Compound  Case  Functional  Remark  Ground-state q_Bader(Zn) [e]  Bader charge of Zn with the core hole (hole charge included) [e]  Initial-state ΔBE(Zn 2p3/2) range across like atoms (max − min) [eV]
unfunctionalized (10-10) face of ZnO in the wurtzite structure  surface Zn atom (bonded to 3 O, and to I of the adsorbate; 0.1 Å below the adsorbate-free surface's top heavy atom; one of 2 alike) beside reacted SiH2I2 (split into H2ISi (on O and Zn) and I (on Zn)), adsorbate coverage of 0.75 per nm²  r2SCAN on r2SCAN+rVV10 geometries  other products may be lower  1.20  1.74  0.08